Simulation summary

[DFT (r2SCAN)] Y5Pd2Pt [I4/mcm]: saturation magnetic polarisation Js = 0.055 T, spin polarisation at the Fermi level = 9 %
[r2SCAN+U] VRb2Cs3F9 [P-1]: saturation magnetic polarisation Js = 0.036 T
[DFT (r2SCAN)] CoFeV [I4mm]: saturation magnetic polarisation Js = 0.94 T, spin polarisation at the Fermi level = -47 %
[DFT (r2SCAN)] Al3IrY4 [Pmm2]: saturation magnetic polarisation Js = 0.027 T, spin polarisation at the Fermi level = 5 %
[DFT (r2SCAN)] TiCr2MnSe6 [R3]: saturation magnetic polarisation Js = 0.61 T
[DFT (r2SCAN)] Sn4Y3Sr2 [P2_1/c]: saturation magnetic polarisation Js = 0.039 T, spin polarisation at the Fermi level = 24 %
[r2SCAN+U] Mn3BiO8 [P4_332]: saturation magnetic polarisation Js = 0.61 T
[DFT (r2SCAN)] K2NaIrO4 [I-4]: saturation magnetic polarisation Js = 0.17 T